We ran PBEsol on monoclinic Ge1 O6 Si2 [#5] and found that its mixing energy relative to SiO<sub>2</sub> and GeO<sub>2</sub> in the P3121 structure is 10.20 meV atom⁻¹.